orthorhombic NiGe in Pnma; phonons alone in r2SCAN, at 300 K; mean free path of electrons at 300 K in r2SCAN, with any correction for spin-orbit coupling 12.9 nm; phonon-limited resistivity at 300 K in r2SCAN, with any correction for spin-orbit coupling 10.98 μΩ cm
YMgCo4 in F-43m, cubic; r²SCAN; volume 14.4 Å³/atom
Ga3Al5O12 in Cm, temperature: 300; Boltzmann equation in PET-MAD, on a structure that the potential relaxed and DFT didn't; share of the heat-carrying phonons' scattering that is by four-phonon collisions at 300 K by the Boltzmann equation in a learned potential 2.8 %; free path beyond which half of the heat is carried at 300 K by the Boltzmann equation in a learned potential 53.4 nm; lattice thermal conductivity along a at 300 K by the Boltzmann equation in a learned potential 11.85 W/(m K); lattice thermal conductivity along b at 300 K by the Boltzmann equation in a learned potential 28.37 W/(m K); lattice thermal conductivity along c at 300 K by the Boltzmann equation in a learned potential 15.54 W/(m K)
2H-molybdenum(IV) telluride in P63/mmc, hexagonal; r2SCAN+D4; shear modulus 28 GPa; Young's modulus 67 GPa